First-principles data

HISS predicts that the H<sub>i</sub>-F<sub>O</sub> associate in baddeleyite-type HfO<sub>2</sub> (O site with 3 Hf ligands, mean bond length 2.08 Å, net spin moment 0 μB when the charge is 0 and 1 μB when it is -1) (remark: one charge is never the lowest (negative U); such values missed their lab check) has a reorganization energy in charge state 0, from the optimized geometry of charge state -1 of 1.14 eV, a S (q = 0, from the q = -1 geometry) of 29, a 1D effective phonon energy ħΩ, charge 0, 0/-1 CCD of 34 meV and a 1D effective phonon energy ħΩ, charge -1, 0/-1 CCD of 31 meV.